DFT results

2×2 In adatom structure of clean InN(000-1), reaction CH4(g) → CH3* + H* (dissociative adsorption; CH3 goes to the In adatom and H to the N rest atom) at an adatom and the nearest rest atom (bare In and bare N), lateral cell area of 1.30 nm²; r2SCAN+rVV10; r(C-In), bond formed, in the product geometry 2.15 angstrom; r(H-N), bond formed, in the product geometry 1.02 angstrom